Simulation summary

Ru(PhEt)(chd) adsorbed on Ru(10-11), PhEt: ethylbenzene, chd: 1,3-cyclohexadiene by RPBE//rev-vdW-DF2 (remark: the same calculation in rev-vdW-DF2 missed its lab check) -> Ead (negative = bound) -0.05 eV, formation energy, ΔE_form, using solid Ru, CH4 gas and H2 gas as references 16.82 eV
m-hafnium(IV) oxide, Ba-on-Hf substitution, net spin 1 μB at charge +1 and 0 μB at charge 0 by r²SCAN (remark: from an extrapolated curve; such values missed their lab check) -> lattice relaxation energy in charge state +1, starting from the relaxed structure of charge state 0 0.72 eV, mean number of phonons emitted (Huang–Rhys factor) on relaxing in charge state +1 from the charge 0 geometry 21
bare Pt(111), surface Pt atom (bonded to 9 Pt; level with the surface's top heavy atom; one of 16 alike) by r2SCAN+rVV10 -> lower end of the Pt–Pt bond-length range 2.77 angstrom, largest bond length d(Pt–Pt) 2.79 angstrom
amorphous organosilica (SiCOH) with a quarter of its siloxane linkages replaced by Si-CH2-Si (represented by Si32C16O48H32), reaction Si-O + HBr → Si-Br + H-O of one molecule with one Si-O bond, at one 1.62 Å bond picked for a low product, with the attacked Si bonded to 4 O, and the leaving O to 2 Si at an angle of 131° to the bond, with the molecule beside it, before it reacts by r2SCAN+rVV10 (remark: the glass is a bond-switching model) -> Si(attacked)–O(leaving) distance 1.62 angstrom, Si–Br distance (attacked atom to the molecule's Br) 5.07 angstrom, distance between the attacking molecule's bromine and the transferring hydrogen 1.44 angstrom, separation between the departing oxygen and the hydrogen being transferred 5.99 angstrom
LaCu2 (space group No. 191) by r2SCAN + Boltzmann transport (remark: this method missed its lab check) -> electron mean free path λ along a at 295 K, from the ρλ product and the phonon-limited resistivity 6.05 nm, phonon-limited electron mean free path at 295 K along the c axis, calculated as ρλ divided by the phonon-limited resistivity 5.65 nm, current-weighted electron MFP along a at 295 K 6.37 nm, λe along c (current-weighted, T = 295 K) 6.28 nm
non-crystalline Ga2O3, O atom (bonded to 3 Ga at 1.86 to 1.93 Å), defect-free, quenched sample 2 by r2SCAN with semicore states (remark: such values missed their lab check; a learned potential made the glass) -> C_Q(¹⁷O) 5.93 MHz
amorphous phase of In-Ga-Zn-O with 3:1:1 cation stoichiometry, 11 non-hydroxyl O atoms (those within 4 Å of the defect) at interstitial H (charge -1; as a hydroxyl; nearest metals In at 2.7 Å, In at 2.7 Å, In at 3.0 Å, In at 3.3 Å and In at 3.5 Å) by r²SCAN (remark: not checked against measurements; a learned potential made the glass; it may ionize in a larger cell; metals trap two of the electrons, and in HSE06 such forms are almost never as stable as charge +1; without the cell's charged background, about 0.2 eV higher per unit of positive charge) -> average O 1s XPS binding-energy shift (initial-state approximation, referenced to the same atoms without the defect) -0.01 eV
amorphous WO3 with 4.1 OH/nm² (model of the native oxide on W), reaction [C4H12NSi]H* + Ru(EtCp)2 → [C4H12NSi]Ru(EtCp)* + EtCpH (Ru(EtCp)2 = bis(ethylcyclopentadienyl)ruthenium) at a full inhibitor layer of bis(dimethylamino)dimethylsilane (bound by SiMe2(NMe2)2 + 2 H* → SiC4H13N* + C2H7N; 2.0 per nm²), less one molecule per cell,, 1.46 nm² cell, gas at 10 Pa by transition-state theory on HSE06-D3(BJ)//r2SCAN+rVV10 (remark: not checked against measurements; one patch of a glass that a learned potential made; with estimated vibrations) -> base-10 logarithm of the unimolecular rate constant from the adsorbed state in s⁻¹ at 250 °C -23.0
the gas-phase reaction Al(CH3CH(CH3)O)(CH3)2 + HOSiH2OSiH2OH → Al(OSiH2OSiH2OH)(CH3)2 + CH3CH(CH3)OH, path: proton relay through the neighboring OH; second reactant: a molecular model of a pair of neighbouring silanols; surface modeled: silica by transition-state theory with Eckart tunneling on ωB97M-V//ωB97X-D3(BJ) (remark: not checked against measurements; in ωB97M-V at 300 °C it's limited by collisions, so only an upper bound; the direct proton transfer may be lower; overstated, as the saddle lies below the reactants) -> log10 of the per-collision reaction probability at 100 °C in the high-pressure limit 0.0, log10 of the per-collision reaction probability at 200 °C in the high-pressure limit 0.0, log10 of the per-collision reaction probability at 300 °C in the high-pressure limit -0.2, log10 of the per-collision reaction probability at 400 °C in the high-pressure limit -1.1
Co/Si-terminated CoSi(100) with adsorbed SiH by rev-vdW-DF2 -> nearest surface Co distance from adsorbate Si 2.36 angstrom, shortest bond from adsorbate Si to surface Si 2.46 angstrom, nearest surface Co distance from adsorbate H 1.57 angstrom, Si-H bond length of the adsorbed species 1.84 angstrom
the gas-phase oxidative addition Ru(CO)4 + NH3 → RuH(NH2)(CO)4 by ωB97M-V//ωB97X-D3(BJ) (remark: this method missed its lab check on activation energies) -> Δ‡H at 298 K (singlet PES, referenced to separated reactants) 72.9 kJ mol⁻¹
Ag (space group Fm-3m), free-standing 0.71 nm thick (111) film, 3 atomic layers, 300 K, current along [1-21] by PBEsol on rescaled r2SCAN geometries (remark: not checked against measurements) -> Sharvin conductance per unit width with EF shifted by -0.2 eV 8.08 G₀/nm, Sharvin conductance per unit width with EF shifted by -0.1 eV 8.23 G₀/nm, Sharvin conductance per unit width with EF shifted by +0.1 eV 8.60 G₀/nm, Sharvin conductance per unit width with EF shifted by +0.2 eV 8.52 G₀/nm
dissociation of adsorbed CH2OH into adsorbed CHOH and H on the N/Ti-terminated TiN(100) surface by harmonic transition-state theory on RPBE//rev-vdW-DF2 -> log10 k_fwd (s⁻¹) at 200 °C -6.2, log10 k_fwd (s⁻¹) at 300 °C -3.0, log10 k_fwd (s⁻¹) at 400 °C -0.7, log10 of the reverse rate constant in s⁻¹ at 300 °C, per site at unit coverages 8.0
β-Si3N4(0001) precovered with 6.0 F nm⁻² and 6.0 NH nm⁻², with a further 4.0 HF nm⁻² adsorbed, removal of one surface atom as SiF4(g), 1.50 nm² cell by rev-vdW-DF2//r2SCAN+rVV10 (remark: not checked against measurements; a rebuilt layer, which a real surface needn't reach; an upper bound) -> lowest-energy removal cost among the sites examined, any ligands taken off the surface 2.04 eV
ScSi (space group Cmcm), interstitial Sc by r2SCAN + transition-state theory with r2SCAN vibrations (remark: this method missed its lab check on diffusion in compounds; uses lower magnetic states in which it wasn't relaxed) -> log10 of the defect diffusion coefficient along the b axis in cm²/s at 300 °C -15.4
SiHF2(a) → SiF2(a) + H(a) on the Rh(111) facet by harmonic transition-state theory on RPBE//rev-vdW-DF2 (remark: the saddle is mainly another motion than the bond's breaking) -> log10 k_fwd (s⁻¹) at 200 °C 12.4, log10 k_fwd (s⁻¹) at 300 °C 12.3, log10 k_fwd (s⁻¹) at 400 °C 12.3, log10 of the reverse rate constant in s⁻¹ at 300 °C, per site at unit coverages 4.2
adlayer of Me-amd on Si-terminated NiSi2(111), 1.15 nm² cell, Me-amd: N,N'-dimethylacetamidinate by rev-vdW-DF2 -> work function Φ at 3.5 nm⁻² 1.73 eV, q_Bader per adsorbate (average, 3.5 nm⁻²) -0.94 e, work function Φ at 4.3 nm⁻² 1.97 eV, q_Bader per adsorbate (average, 4.3 nm⁻²) -0.90 e
amorphous SiO2 with 4.1 OH/nm², reaction [C4H9O3P]H* + RuCp2 → [C4H9O3P]Ru(C5H5)* + CpH (RuCp2 = bis(cyclopentadienyl)ruthenium) at a full inhibitor layer of butylphosphonic acid (bound by BuPO3H2 + OH* → PC4H10O3* + H2O; 3.4 per nm²), 1.45 nm² cell, gas at 10 Pa by transition-state theory on ωB97M-V//r2SCAN+rVV10 (remark: not checked against measurements; one patch of a glass that a learned potential made; the slab has a lower form; with estimated vibrations) -> Arrhenius Ea of the reaction from the adsorbed state at 250 °C 2.67 eV, base-10 logarithm of the unimolecular rate constant from the adsorbed state in s⁻¹ at 250 °C -14.2, base-10 logarithm of the reverse rate coefficient in s⁻¹ at 250 °C 0.7, Ea for desorption of the gaseous product (Arrhenius, 250 °C) 1.04 eV, log10[k_des(product) (s⁻¹)] at 250 °C 7.6, log10 γ (γ = reaction probability per collision) at 250 °C -22.7
clean α-Al2O3(0001), intact adsorbed acetone, coverage 0.73 per nm² by r2SCAN on r2SCAN+rVV10 geometries -> adsorption-induced vacuum level shift ΔE_vac (relative to the surface without adsorbate) -1.00 eV
bare W(110), inhibitor layer of aniline (bound by aniline → C6H6N* + ½ H2), 1.48 nm² cell by RPBE//r2SCAN+rVV10 (remark: r2SCAN+rVV10 missed its lab check on layers' densities and losses; the full layer's count is a toss-up) -> reaction energy per added molecule from 1.3 to 2 per nm² -0.07 eV, reaction energy per added molecule from 2 to 2.7 per nm² 0.26 eV
gaseous MnO3, name: manganese trioxide by ωB97X-D3(BJ) -> q_Hirshfeld(Mn) 0.65 e, Hirshfeld (stockholder) charge of each O atom -0.22 e, Mn Hirshfeld spin population 1.30, Hirshfeld spin population on each O atom -0.10
gas-phase transition state leading from Si(CH3)3(OCH3) + Si(NH2)4 to Si(CH3)3(NH2) + Si(NH2)3(OCH3), singlet path; second reactant: a molecular model of an amino group; surface modeled: silicon nitride by ωB97X-D3(BJ) -> magnitude of the imaginary wavenumber 85 1/cm, sum of Hirshfeld atomic charges Σq over the fragment from reactant 1 -0.07 e
Hf0.5Zr0.5O2 in the tetragonal P42/nmc structure with Ba replacing 3.12% of the cations, charge-balanced by vacancies on 1.56% of the O sites, clamped to the polar phase's (001) plane at +3% biaxial strain, in its own lowest orientation, one quasi-random Zr16Hf15BaO63 cell by GGA-PBEsol (remark: not checked against measurements; the tetragonal cell is distorted, and is tetragonal only on average) -> average high-frequency dielectric constant ε∞ 5.16
gaseous Ta(SH)3, name: tris(sulfanyl)tantalum by CCSD(T)//ωB97X-D3(BJ) (remark: not checked against measurements; a ground state's spin is unsure; the neutral has a lower form) -> IP_vert 7.82 eV, first adiabatic ionization energy 7.11 eV, EA (vertical) 1.08 eV, adiabatic electron affinity (AEA) for forming the rearranged anion 3.39 eV